With HSE06 hybrid DFT, we obtain for the V_{Si}-Se_{Si} associate in diamond cubic silicon [Fd-3m] (lowest-energy structure taken separately for each charge) (remark: the spin is unsure) a relaxation volume (charge 0) of -10.2 Å³, a slope of the formation energy with tensile biaxial strain in the (001) plane (charge 0) of 78 meV/%, a slope of the formation energy with tensile strain under uniaxial stress along [110] (charge 0, minimum over orientations) of 3 meV/% and a slope of the formation energy with tensile strain under uniaxial stress along [110] (charge 0, maximum over orientations) of 70 meV/%.
Calculations on the etch step (*O)2SiF2 + HCl(g) + NH3(g) → (*O)SiClF2 + *OH + NH3(g) (HCl breaking the Si-O back bond, with NH3 as the proton's relay) on α-quartz SiO2(0001) with 9.7 geminal silanols per nm² (1.44 nm² cell) with HSE06-D3(BJ)//r²SCAN+rVV10 with a CCSD(T) cluster correction (remark: r2SCAN+rVV10 missed its lab check on barriers; a better way to the gas may need less; a higher saddle may lie on the way; a proton is already shared or passed in the adsorbed state; the saddle covers only a later part of the step) yield an overall barrier (largest rise from any state to a later one, desorption included) of 2.13 eV.
Calculations on an O atom (neighbours Ga at 1.85 Å (which has 5 O), Ga at 1.87 Å (4 O), Ga at 1.98 Å (5 O)) in indium gallium oxide (amorphous, 1 In per 5 Ga) (sample 5, generated by quenching, no defect introduced, smeared by 1 eV, energy axis anchored to the peak position measured for ZnO) with r²SCAN with half a core hole (remark: not checked against measurements; a learned potential made the glass) yield a peak cross-section of the O K-edge absorption (1st of 2 peaks) of 1.01 Mb and a peak cross-section of the O K-edge absorption (2nd of 2 peaks) of 0.87 Mb.
With ωB97M-V//ωB97X-D3(BJ), we obtain for gaseous MnCpI a ground-state spin multiplicity of 6.
With r2SCAN meta-GGA, we obtain for an In atom (bonded to 5 O; 2.58 Å from the defect) at two interstitial H from a split H2 (charge 0; as one H on metal and a hydroxyl; the metals nearest to either H are Zn at 1.6 Å, Zn at 1.7 Å, In at 2.6 Å, Zn at 2.6 Å and In at 2.6 Å) in indium zinc oxide (amorphous, 2 In per 1 Zn) (remark: not checked against measurements; a learned potential made the glass; with the core hole its sign may differ) an initial-state In 1s binding-energy shift (relative to its element's mean in the defect-free film) of -0.18 eV and an initial-state In 1s binding-energy shift (relative to the same atom without the defect) of 0.23 eV.
Calculations on the gas-phase dissociation Pd(NH2)(acac)⁺ → Pd(NH2)⁺ + acac (acac: acetylacetonato) with ωB97M-V//ωB97X-D3(BJ) (remark: not checked against measurements) yield a dissociation energy at 0 K of 2.97 eV.
Calculations on the gas-phase abstraction Co(EtCp)2 + CH3 → Co(cyclo[C(CH2CH2)CHCHCHCH])(EtCp) + CH4 with ωB97X-D3(BJ) (remark: a species has a lower, rearranged form) yield a reaction entropy at 298 K and 1 bar of 3.8 J/(mol K) and a zero-point contribution to the reaction enthalpy of -0.4 kJ/mol.
With HSE06 + transition-state theory with r²SCAN prefactors, we obtain for interstitial H in amorphous In2O3 (in cells of 150 atoms) (N = 150 atoms, sample 6) (remark: a learned potential made the glass; the activation energy is too high, to judge by measurements on In-Ga-Zn oxides) a log10 of the defect's diffusivity in cm²/s (charge +1, at 100 °C) of -20.6, a log10 of the defect's diffusivity in cm²/s (charge +1, at 200 °C) of -16.4, a log10 of the defect's diffusivity in cm²/s (charge +1, at 300 °C) of -13.7 and a log10 of the defect's diffusivity in cm²/s (charge +1, at 400 °C) of -11.8.
Calculations on a single W adatom on Al(111) with Mg in a quarter of its top layer with transition-state theory on PBEsol (remark: not checked against measurements; the adatom is metastable, as it's lower once it enters or rearranges the surface; functionals disagree on its spin; the added element's arrangement is assumed; the prefactor is assumed, and may be tenfold off) yield a rate per path of hopping in the easiest direction (25 °C) of 2600 s⁻¹, a rate per path of hopping in the easiest direction (100 °C) of 250000 s⁻¹, a rate per path of hopping in the easiest direction (250 °C) of 4.9e+07 s⁻¹ and a rate per path of hopping in the easiest direction (400 °C) of 9.8e+08 s⁻¹.
With HSE06 ΔSCF on r²SCAN+rVV10 geometries, we obtain for a Cl atom (bonded to Ga, and to Hf of the surface; one of 2 alike) of intact adsorbed GaCl3 on hydroxylated monoclinic HfO2(-111), with 2.3 terminal OH and 2.3 bridging OH per nm² (coverage 0.76 per nm²) (remark: its lab check passed, but had no case like this) a core-level Cl 2p3/2 binding energy (from the vacuum level of the adsorbate-free surface, calibrated to one measured line) of 204.33 eV.
Calculations on MgF2 [P42/mnm] (rutile-type structure, in tension along [001], other stresses relaxed) with RPBE (remark: past the first instability in r2SCAN) yield a true tensile stress (at 20% tensile strain) of 16.5 GPa, a true tensile stress (at 22.5% tensile strain) of 17.1 GPa, a true tensile stress (at 25% tensile strain) of 17.5 GPa, a true tensile stress (at 27.5% tensile strain) of 17.7 GPa, a true tensile stress (at 30% tensile strain) of 17.7 GPa and a true tensile stress (at 32.5% tensile strain) of 17.6 GPa.
Calculations on CH3OH* dissociating to CH2OH* + H* on Rh(111) at 2.5 Me-amd/nm² (1.57 nm² cell, Me-amd: N,N'-dimethylacetamidinate) with rev-vdW-DF2 (remark: not checked against measurements) yield a reaction energy (each species adsorbed separately) of -0.02 eV.
With r²SCAN+rVV10, we obtain for Ni impurity at the coincidence-matched Rh(111)/bilayer-graphene heterointerface (solute replacing Rh at its most compressed site, area per solute 0.81 nm², 13:16 surface unit-cell matching, misorientation 13.9°, graphene ε = -1.6% / -1.6%) (remark: not checked against measurements; an idealized interface, with no sites tried inside the graphene) a segregation energy from a substitutional site in bulk Rh (negative if bound) of -0.22 eV.
With r²SCAN on HSE06 geometries, we obtain for Cr_{Si} in Si2N2O (disilicon dinitride oxide) [Cmc21] (charge -2, spin 2, about C1 symmetry, nucleus: Si with 1 O at 1.65 Å and 3 N at 1.65 to 1.76 Å, 3.03 Å from the atom with the most spin) a net spin on the atom (in its Voronoi cell) of 0.015 electrons.
Calculations on the N_{O}-Li_{Ga} associate in monoclinic gallium oxide (charge +1, spin 1, on the Ga site with 4 O at a mean 1.84 Å and the O site with 3 Ga at a mean 1.91 Å, about C1 symmetry, nucleus: O with 1 N at 1.27 Å, 1 Li at 1.92 Å and 1 Ga at 1.99 Å, 1.27 Å from the atom with the most spin) with DD-PBE0 on HSE06 geometries yield an isotropic ¹⁷O hyperfine coupling a of -24.0 MHz, an axial ¹⁷O hyperfine coupling b (A∥ = a + 2b) of 18.3 MHz, a quadrupole coupling eQVzz/h of ¹⁷O of -9.16 MHz and a net spin on the atom (in its Voronoi cell) of 0.396 electrons.
With r²SCAN-D4/SMD//B3LYP-D4, we obtain for H2O, assisted by H3PO4, cleaving the Si-Si bond of SiH(OH)-Si in water on an edge of a ten-atom silicon cluster capped with H modelling a (100) surface (3 additional explicit waters, etchant concentration 1 mol/L, direct mechanism with no adduct formation, alternative to the lowest-energy path located) (remark: this method missed its lab check) a Gibbs energy barrier at 25 °C (largest rise from the reactants or any minimum reached first) of 96.3 kJ/mol.
Calculations on a free-standing 1.13 nm thick (111) film of Pt [Fm-3m] (5 atomic layers, with 7.5 O atoms/nm² adsorbed in an ordered layer on the top face) with DFT (PBEsol) yield a relaxed interlayer spacing (layers 1 and 2 from the top) of 2.288 Å, a relaxed interlayer spacing (layers 2 and 3 from the top) of 2.267 Å and a relaxed interlayer spacing (layers 3 and 4 from the top) of 2.253 Å.
With HSE06//r²SCAN+rVV10, we obtain for diamond(111), with one H on each top C atom, after replacing 13.7 H per nm² by F (surface area of 0.88 nm² per cell) (remark: r2SCAN+rVV10 missed its lab check on level shifts) a highest occupied level of the slab's upper half (relative to vacuum) of -8.03 eV.
With r²SCAN+rVV10, we obtain for the band of the O-H stretch of OH bonded to Ga (one mode per cell) at the reacting site after the step O-SiH2(NEt2)* + H2O → O-SiH2(OH)* + HNEt2 (earlier: SiH2(NEt2)2 binds at O-H and loses NEt2 as HNEt2) on amorphous InGaZnO4 with 6.9 OH per nm² (1.2 nm² cell) (remark: one small patch, and a learned potential made the glass; the product may have lower forms) a mean length of the stretching bonds of 0.963 Å and a Cartesian force constant between the bond's two atoms (along the bond) of 49.8 eV/Å².
With r2SCAN meta-GGA, we obtain for hydrogen interstitial at the Si-core 90-degree Shockley partial in SiC (silicon carbide) [F-43m] (Burgers vector 1/6⟨112⟩, line along ⟨110⟩, glide plane (111), core structure: glide set, with the double-period reconstruction, one defect per 12.3 Å of line) (remark: this method missed its lab check in Si) a binding energy to the dislocation (positive if they attract, Fermi level 0.52 eV above the valence band) of 1.47 eV and a binding energy to the dislocation (positive if they attract, Fermi level 1.72 eV above the valence band) of 0.74 eV.
Calculations on a Zn atom (bonded to 5 O; 2.41 Å from the defect) at an O vacancy (charge +2; the missing O was bonded to 1 In, 2 Ga and 1 Zn; nearest metals Zn at 2.4 Å, Ga at 2.5 Å, In at 2.8 Å, Ga at 2.9 Å and Ga at 3.5 Å) in non-crystalline In–Ga–Zn oxide with [In]:[Ga]:[Zn] = 3:2:1 with HSE06 on r²SCAN geometries (remark: such values missed their lab check; a learned potential made the glass) yield a quadrupole coupling C_Q of ⁶⁷Zn of 24.6 MHz.
With harmonic transition-state theory on optB88-vdW//rev-vdW-DF2, we obtain for RuCl(CO)3* → RuCl(CO)2* + CO* on Al/Ru-terminated RuAl(110) (remark: the same calculation in rev-vdW-DF2 missed its lab check on barriers) a log10 of the forward rate constant in s⁻¹ (200 °C) of 12.5, a log10 of the forward rate constant in s⁻¹ (300 °C) of 12.6, a log10 of the forward rate constant in s⁻¹ (400 °C) of 12.7 and a log10 of the backward rate constant in s⁻¹ (300 °C, per site at unit coverages) of 9.9.
Calculations on the band of the symmetric Hf-O stretch of OH bonded to Hf (mixed with the bend of OH bonded to Hf; antisymmetric Al-O stretch of OH bonded to two Al; one mode per cell) at the reacting site after the step O-H* + O-Hf(OH)3* → (O)2Hf(OH)2* + H2O (earlier: HfCl4 binds at O-H and loses Cl as HCl, then H2O replaces the grafted group's Cl with OH, releasing HCl (three times)) on (0001)-oriented α-Al2O3 with a hydroxylated surface (15.3 bridging OH sites/nm²) (in-plane cell area of 1.4 nm²) with rev-vdW-DF2 (remark: not checked against measurements; the product may have lower forms; less sure, as it couples to atoms that were held) yield an infrared intensity (per cell, field normal to the surface) of 140 km/mol.
With r2SCAN meta-GGA, we obtain for Ta_{i} in c-boron nitride (remark: the guest may have taken a host atom's site) a distance from the Ta atom to its nearest neighbour, N (charge +3) of 1.85 Å, a distance from the Ta atom to its nearest neighbour, N (charge +1) of 1.84 Å and a distance from the Ta atom to its nearest neighbour, N (charge 0) of 1.87 Å.